When the etch step (*O)2SiF2 + HF(g) → (*O)SiF3 + *OH (HF breaking the Si-O back bond) on a-SiO<sub>2</sub> (4.1 F/nm²) (reacting Si: initial d(Si-F) = 1.56, 1.58 Å, d(Si-O) = 1.60, 1.61 Å, 1.61 Å bond broken, 1.45 nm² supercell) is calculated with rev-vdW-DF2//r²SCAN+rVV10 (remark: r2SCAN+rVV10 missed its lab check on barriers; one patch of a glass that a learned potential made; one site of one small amorphous model; the surface is metastable, as it has a lower form), the activation barrier (from the adsorbed state) is 0.93 eV, the transition-state energy (relative to the separated reactants) is 0.70 eV, the reverse barrier is 1.00 eV and the overall barrier (largest rise from any state to a later one) is 0.93 eV.
When the etch step (*Si)2(*SiF)SiF + H2O(g) → (*Si)2SiF(OH) + *SiHF (H2O breaking the Si-Si dimer bond) on Si(100)-(2×1), with one F on each dimer atom (1.18 nm² cell) is calculated with r²SCAN+rVV10 (remark: this method missed its lab check on barriers), the activation barrier (from the adsorbed state) is 1.15 eV, the transition-state energy (relative to the separated reactants) is 0.62 eV and the reverse barrier is 1.99 eV.
We ran HSE06-D3(BJ)//r²SCAN+rVV10 with a ωB97M-V cluster correction on the reaction H* + H* → H2(g) (recombinative desorption) at two bonded surface atoms (Ge-H and Sn-H) on H-terminated Ge(110) (surface supercell of 1.36 nm²) (remark: r2SCAN+rVV10 missed its lab check on barriers; a higher saddle may lie on the way; the surface rearranged as it relaxed) and found that its activation barrier is 2.18 eV and its reverse barrier (from the adsorbed products) is 1.12 eV.
We ran r²SCAN+rVV10 on the reaction Te (adatom) + P (top layer) → Te (top layer) + P (adatom) (an adatom's exchange into the top layer) on clean InP (110) (surface supercell of 1.47 nm²) (remark: not checked against measurements; a lower path may exist) and found that its activation barrier is 1.61 eV and its reverse barrier is 1.00 eV.
We ran r²SCAN+rVV10 on the reaction H* + H* → H2(g) (recombinative desorption) at neighbouring atoms of two dimers in one row (Ge-H and Ge-H) on otherwise uncovered germanium (001) surface with 2×1 periodicity (surface supercell of 2.56 nm²) (remark: this method missed its lab check on barriers) and found that its activation barrier is 1.53 eV and its reverse barrier (from the adsorbed products) is 0.58 eV.
We ran ωB97M-V//r²SCAN+rVV10 on the reaction O-H* + MoO2Cl2 → O-MoO2Cl* + HCl (first ligand exchange) on hydroxylated m-ZrO<sub>2</sub>(001), OH_br density = 7.5 nm⁻² (br = bridging) (surface supercell of 1.07 nm²) (remark: r2SCAN+rVV10 missed its lab check on barriers) and found that its activation barrier (from the adsorbed state) is 1.78 eV, its transition-state energy (relative to the separated reactants) is -0.32 eV and its reverse barrier (from an intermediate) is 1.49 eV.
We ran rev-vdW-DF2//r²SCAN+rVV10 on the reaction aniline → C6H6N* + H* (by C-H scission) on bare W(110) (1.13 nm² cell) (remark: r2SCAN+rVV10 missed its lab check on barriers) and found that its activation barrier (from the adsorbed state) is 0.86 eV and its transition-state energy (relative to the separated reactants) is -2.34 eV.
When the reaction O-H* + Ru(cymene)(chd) → O-Ru(cymene)(chd·H)* (Ru(cymene)(chd) = (1,3-cyclohexadiene)(p-cymene)ruthenium) on Cu native-oxide surrogate, Cu<sub>2</sub>O(100) with 5.6 bridging OH per square nanometer (supercell area of 1.43 nm²) is calculated with optB88-vdW//r²SCAN+rVV10 (remark: r2SCAN+rVV10 missed its lab check on barriers; a lower path may exist; crowded by its periodic images), the activation barrier (from the adsorbed state) is 1.29 eV.
When the reaction PhSH → SH* + C6H5* (PhSH = benzenethiol) on bare (100) face of TiN (supercell area of 1.16 nm²) is calculated with r²SCAN+rVV10 (remark: this method missed its lab check on barriers), the activation barrier (from the adsorbed state) is 0.69 eV and the transition-state energy (relative to the separated reactants) is -0.51 eV.
We ran ωB97M-V//r²SCAN+rVV10 on the ligand transfer O* + SO2Cl2 → O-SO2Cl* + Cl*, which hands Cl to a top Hf atom (originally bonded to 5 O) on amorphous HfO<sub>2</sub> with an unpassivated surface (cell area 1.19 nm²) (remark: not checked against measurements; one patch of a glass that a learned potential made; this method's largest rise lies between other states) and found that its activation barrier (from the adsorbed state) is 0.51 eV, its transition-state energy (relative to the separated reactants) is -0.62 eV, its reverse barrier is 2.73 eV and its overall barrier (largest rise from any state to a later one) is 0.60 eV.
We ran RPBE//r²SCAN+rVV10 on the reaction PhCOOH → C7H5O2* + H* (by C-H scission; PhCOOH = benzoic acid) on clean copper (111) surface (supercell area of 0.88 nm²) (remark: r2SCAN+rVV10 missed its lab check on barriers) and found that its activation barrier (from the adsorbed state) is 1.62 eV and its transition-state energy (relative to the separated reactants) is 2.34 eV.
We ran r²SCAN+rVV10 on the reaction C4H12NSi* + H2 → C4H13NSi + H* at a full inhibitor layer of bis(dimethylamino)dimethylsilane (bound by SiMe2(NMe2)2 + H* → SiC4H12N* + C2H7N; 3.1 per nm²) on a-Ta<sub>2</sub>O<sub>5</sub> slab with 4.7 surface OH per nm² (supercell area of 1.27 nm²) (remark: this method missed its lab check on layers' densities and losses; from a constrained structure, not a true saddle; one patch of a glass that a learned potential made; the slab has a lower form) and found that its activation barrier (from the adsorbed state) is 2.46 eV and its transition-state energy (relative to the separated reactants) is 2.43 eV.
We ran rev-vdW-DF2//r²SCAN+rVV10 on the reaction CH3* + H* → CH4(g) (recombinative desorption) at two neighbouring top atoms (Ga-CH3 and Ga-H) on otherwise H-covered Al0.25Ga0.75N(0001) (H on three top atoms in four, 1.04 nm² cell) (remark: r2SCAN+rVV10 missed its lab check on barriers; one random arrangement of the alloy) and found that its activation barrier is 2.29 eV and its reverse barrier (from the adsorbed products) is 0.57 eV.
We ran HSE06-D3(BJ)//r²SCAN+rVV10 on the reaction Zn(CH3)2(g) → ZnCH3* + CH3* (dissociative adsorption; ZnCH3 goes to the P atom and CH3 to the In atom) at two bonded surface atoms (bare In and bare P) on clean InP (110) (surface supercell of 1.47 nm²) (remark: r2SCAN+rVV10 missed its lab check on barriers) and found that its activation barrier (from the adsorbed state) is 0.42 eV, its transition-state energy (relative to the separated reactants) is -0.63 eV, its reverse barrier is 0.85 eV and its overall barrier (largest rise from any state to a later one) is 0.42 eV.
We ran rev-vdW-DF2//r²SCAN+rVV10 on the etch step F(g) → F (on the site's own Ge), with none of the surface's bonds parted (the first reaction of F• near the Ge-Ge back bond of (*Ge)2GeF2; once the site has reacted with 1 F2) on Si0.5Ge0.5(100)-(2×1), with one F on each dimer atom (1.22 nm² cell) (remark: r2SCAN+rVV10 missed its lab check on barriers; a barrierless path may exist; another bond may react more easily; its electronic state is in doubt; one random arrangement of the alloy; semilocal DFT tends to lower or remove radicals' barriers; the etchant has already bound at the start; the saddle may be that of another motion) and found that its activation barrier (from the start of the path) is 0.63 eV and its transition-state energy (relative to the separated reactants) is -3.27 eV.
When the reaction O-H* + CoCp(CO)2 → O-Co(CO)2* + CpH (CoCp(CO)2 = dicarbonyl(cyclopentadienyl)cobalt) on amorphous Al2O3 with 7.2 OH per nm² (1.11 nm² cell) is calculated with r²SCAN+rVV10 (remark: this method missed its lab check on barriers; includes a surface proton's move; one patch of a glass that a learned potential made; the slab has a lower form), the activation barrier (from the adsorbed state) is 1.55 eV.